First-principles data

With r2SCAN meta-GGA, we obtain for VB2 on a GaN(10-10) substrate an interfacial energy γ of 2.06 J/m^2.
With r2SCAN meta-GGA, we obtain for a Nb3Pd/a-Al2O3 stack (remark: a learned potential made the glass) an electrode work function (WF) after interface cleavage of 3.991 eV and an unrelaxed interfacial separation energy per unit area of 2.235 J/m^2.